We ran GGA-PBEsol on TiNbSi4 [C2/m] and found that its heat of formation is -0.59 eV/atom.
When a neutral La vacancy in LaVO4 [I41/a] (48-atom cell, from the pure elements) is calculated with HSE06 hybrid DFT (remark: doubtful: it includes the strain energy of another functional's geometry), the E_f is 16.34 eV.
When TaRu3 [P6_3/mmc] is calculated with PET-MAD-S 1.6 (machine-learned potential), the average volume per atom is 14.6 A^3/atom.
We ran DD-r2SCANH on a Zn-on-B substitution in cubic lithium tetracyanoborate [#215] (substituted fraction x = 1/4) and found that its total spin moment per cell is 1 μ_B and its largest single-site spin moment (m_max) is 0.102 μ_B.
We ran r2SCAN meta-GGA on the HfPd2Cu (100) surface [Pmmn] (4.5 Å thick layer) and found that its electronic DOS in a window of about ±0.2 eV centered on the Fermi energy is 0.422 states/eV per atom.
When the Ag2Al (010) surface [Cm] (8.7 Å thick layer) is calculated with mBEEF (remark: doubtful), the electronic DOS in a window of about ±0.2 eV centered on the Fermi energy is 0.304 states/eV per atom.
We ran HSE06 hybrid DFT on the (11-20) surface of SrHSBr [P63mc] (9.3 Å film) and found that its EA is 2.03 eV.
We ran optB86b-vdW on AgAlTeSe [I2_12_12_1] (remark: doubtful: it includes the strain energy of another functional's geometry) and found that its ΔH_mix relative to AgAlTe2 (I-42d) and AgAlSe2 (I-42d) is 13.90 meV atom⁻¹.
When ScNi4Zn [F-43m] is calculated with DFT-LDA, the electronic DOS in a window of about ±0.4 eV centered on the Fermi energy is 0.778 states/eV per atom.
When Pb_Al (12-fold site) in CaRhAl5 [P4/mmm] (substitution level 1/20) is calculated with DFT-LDA, the electronic DOS in a window of about ±0.4 eV centered on the Fermi energy is 0.322 states/eV per atom.
We ran HISS on the W3Mo2Ni (010) surface [Amm2] (6.4 Å thick layer) and found that its theoretical band-gap energy is 0.00 eV.
When the (110) surface of RhCu4Al5 [P4/m] (4.6 Å film) is calculated with HISS (remark: doubtful: it includes the strain energy of another functional's geometry), the surface energy σ is 1.59 J/m².
When Hf5ZrFeSn2 [Amm2] is calculated with vdW-DF3-opt1 (remark: doubtful: it includes the strain energy of another functional's geometry), the ΔH_mix relative to Zr6FeSn2 (P-62m) and Hf6FeSn2 (P-62m) is 11.81 meV atom⁻¹.
When the (100) surface of VAlO3 [P21/m] (4.9 Å film) is calculated with r2SCAN meta-GGA (remark: not the ground state), the largest single-site spin moment (m_max) is 1.443 μ_B.
When Ti2V3Mo2 [C2/m] is calculated with GGA-PBEsol, the average volume per atom is 14.4 A^3/atom.
We ran r2SCAN+SOC on neutral Sr_i in Sr2SnGe2 [P4/mbm] (relative to the pure elements, supercell of 30 atoms) (remark: doubtful: it includes the strain energy of another functional's geometry) and found that its E_f is 2.14 eV.
We ran SevenNet-0 (machine-learned potential) on neutral Pd_Rh in Ca4RhPd3 [P4/mmm] (relative to the pure elements, supercell of 32 atoms) and found that its E_f is -0.73 eV.
When the YPd3Au4 (100) surface [Immm] (7.9 Å thick layer) is calculated with GGA-PBEsol, the surface energy σ is 1.50 J/m².
When neutral v_Sb in SrPt5Sb [P-1] (relative to the pure elements, supercell of 42 atoms) is calculated with r2SCAN meta-GGA, the E_f is 3.00 eV.
When P_O in a sheet of GeO (substitution level 1/16) is calculated with GGA-PBEsol, the WF is 5.07 eV.
When the YRh4Ge2 (001) surface [P4_2/mnm] (5.8 Å thick layer) is calculated with HSE06 hybrid DFT, the electronic DOS in a window of about ±0.2 eV centered on the Fermi energy is 0.592 states/eV per atom.
We ran HSE06 hybrid DFT on Sn substituting for As (next to 4 Al) in GaAl3PAs3 [Amm2] (1 in 18) and found that its theoretical largest energy gap near the Fermi level is 1.385 eV and its theoretical highest occupied to lowest unoccupied eigenvalue gap is 0.000 eV.
When neutral v_F (site 1 of 2) in Li2MgCoF6 [R3] (relative to the pure elements, supercell of 40 atoms) is calculated with HSE06 hybrid DFT (remark: doubtful: it includes the strain energy of another functional's geometry), the E_f is 6.55 eV.
When neutral I_Cl (site 2 of 3) in Be2Cl3I [Cm] (supercell of 36 atoms) is calculated with DD-r2SCANH, the theoretical largest energy gap near the Fermi level is 8.082 eV and the theoretical highest occupied to lowest unoccupied eigenvalue gap is 8.082 eV.
When Cd3MgS3Se [Pmm2] is calculated with GGA-PBEsol, the average volume per atom is 25.0 A^3/atom.
When Y6CuSe3S2 [C2/m] is calculated with r2SCAN meta-GGA, the electronic DOS in a window of about ±0.4 eV centered on the Fermi energy is 0.371 states/eV per atom.
When the In5NP3As (11-20) surface [R3m] (8.1 Å thick layer) is calculated with rSCAN, the EA is 4.44 eV.
We ran optB88-vdW on Zn_Ag in Ag2V3S6Te [P-62m] (substitution level 1/6) and found that its electronic DOS in a window of about ±0.4 eV centered on the Fermi energy is 0.383 states/eV per atom.
We ran DFT-LDA on the (100) surface of UIr2Ge2 [P4/nmm] (4.1 Å film) (remark: not the ground state; doubtful: the result may have an error that comes from the set-up or the analysis) and found that its largest single-site spin moment (m_max) is 1.147 μ_B.
We ran GGA-PBEsol on the Co4Ni3 (110) surface [Immm] (8.0 Å thick layer) and found that its surface energy σ is 2.45 J/m².
We ran r2SCAN meta-GGA on Sc2MnC2 [C2/m] and found that its heat of formation is -0.49 eV/atom.
When the Sr2MnO3Cl (100) surface [P4/nmm] (3.9 Å thick layer) is calculated with PBEsol+DMFT, the theoretical band-gap energy is 1.20 eV.